DFT results

Compound & Symmetry & System & Theory & Result \\
\hline
(0001) Ca$_2$Pd$_6$Si surface & No. 166 & 20.2 Å film & HSE06 & WF 4.38 eV \\
Al2Si2O7 & P21/c & (010) surface, 14.0 Å film & PBEsol+D3(BJ) & ionization potential 7.86 eV \\